Task: estimate the RPBE result for Ti diffusion along the Σ5 (310)[001] symmetric tilt grain boundary in fcc Ir (remark: the same calculation in r2SCAN missed its lab check).
Answer: ΔE for moving the solute from its most stable bulk Ir site to the segregation site (negative = downhill) -0.21 eV

Task: estimate the DFT-PBEsol result for Cu diffusion along the coincidence interface of Ir(111) with Ti-terminated TiN(111) (matched at 16:13 surface cells, rotated by 13.9°, TiN strained by 0.8% and 0.8%) (remark: the same calculation in r2SCAN missed its lab check; an idealized interface; metastable, as the host can rebuild around the defect).
Answer: ΔE for moving the solute from its most stable bulk Ir site to the segregation site (negative = downhill) -0.25 eV